First-principles data

* Sc4P3N [Pm-3m]: HISS (remark: doubtful: the cell and its end members may not have kept one structure) alloy formation enthalpy from the Fm-3m parent compounds ScN and ScP 315.5 meV/atom